| crystal | space group | method | max. Γ phonon freq. (computed cell) [cm⁻¹] | ΔE vs. Fmm2 order [meV per atom] |
|---|---|---|---|---|
| Ga4TeSeS2 | No. 40 | MACE-MPA-0 (machine-learned potential) | 322.2 | 14.19 |